NaInP [C2/m]
functional: DFT (r2SCAN)
volume: 25.2 Å^3/atom

Cs₆TlGaSb₄ [Cm]
functional: DFT (r2SCAN)
volume: 50.8 Å^3/atom

La2MgNS2 [P-3m1]
functional: r²SCAN+rVV10
volume: 20.3 Å^3/atom

La₃Cu₃BiSb₃ [C2]
functional: DFT (r2SCAN)
volume: 24.5 Å^3/atom